The (301) surface of ZrW4O12 (space group I4/mmm) was studied in r²SCAN+rVV10, where its work function equals 4.08 eV. Within r²SCAN+rVV10, the (100) surface of NaSn3Se4 (space group I4/mmm) is found to have a work function of 4.58 eV.